Relaxed structures from a DFT study of the gas-phase ligand exchange PtCl2(CO)2 + Al(C2H5)3 → Pt(C2H5)Cl(CO)2 + Al(C2H5)2Cl

They can include metastable forms and fragments. Learned potentials proposed many of the starting structures.

The products' complex (1 Al, 8 C, 2 Cl, 15 H, 2 O and 1 Pt atoms, singlet), relaxed in ωB97X-D3(BJ):
29
pbc="F F F"
Pt -1.824 -0.077 -1.04
C -3.608 -0.599 -1.1
O -4.702 -0.898 -1.125
C -1.142 -1.217 -2.586
O -0.799 -1.861 -3.444
Cl -0.119 -2.21 0.462
Cl 0.318 0.941 -0.854
Al 1.497 -0.737 0.352
C 1.9 0.075 2.084
H 2.36 -0.722 2.699
H 2.701 0.826 1.946
C 0.722 0.697 2.843
H 0.312 1.565 2.3
H -0.102 -0.026 2.972
H 1.001 1.053 3.85
C -2.419 1.122 0.552
H -1.601 1.002 1.276
H -3.331 0.746 1.04
C -2.595 2.581 0.141
H -1.681 2.987 -0.318
H -3.419 2.709 -0.58
H -2.827 3.2 1.024
C 2.907 -1.274 -0.893
H 3.492 -2.074 -0.402
H 3.614 -0.43 -1.007
C 2.435 -1.752 -2.272
H 1.903 -0.95 -2.813
H 1.741 -2.604 -2.184
H 3.265 -2.076 -2.922

The reactants' complex (1 Al, 8 C, 2 Cl, 15 H, 2 O and 1 Pt atoms, singlet), relaxed in ωB97X-D3(BJ):
29
pbc="F F F"
Pt 1.302 -2.256 -1.005
C 0.785 -3.661 -2.181
O 0.465 -4.513 -2.846
C 1.851 -1.014 -2.363
O 2.236 -0.318 -3.161
Cl 1.87 -0.67 0.568
Cl 0.778 -3.734 0.648
Al -0.271 0.637 0.517
C -0.111 1.447 -1.283
H -0.17 0.682 -2.08
H -1.033 2.043 -1.432
C 1.112 2.354 -1.48
H 1.18 2.791 -2.493
H 2.06 1.82 -1.291
H 1.094 3.195 -0.767
C 0.159 1.747 2.083
H -0.577 2.573 2.133
H 1.136 2.245 1.941
C 0.15 0.969 3.409
H 0.894 0.154 3.404
H 0.372 1.603 4.285
H -0.829 0.496 3.591
C -1.621 -0.79 0.707
H -1.221 -1.612 1.326
H -2.453 -0.368 1.304
C -2.183 -1.345 -0.609
H -2.928 -2.148 -0.464
H -2.662 -0.557 -1.213
H -1.386 -1.77 -1.248
